Calculated properties

HgZnSeS (R3m), (11-20) surface / DFT-r2SCAN / surface formation energy 0.31 J/m²
Ag2ZnSiTe4 (I-42m), (103) surface / r2SCAN+rVV10 / surface formation energy 0.47 J/m²
In2AsP (P-4m2), (001) surface / r2SCAN+rVV10 / surface formation energy 0.97 J/m²
(21-3)-oriented Ta3Ni7 surface (P-1), no spin / r2SCAN+rVV10 / surface formation energy 3.01 J/m²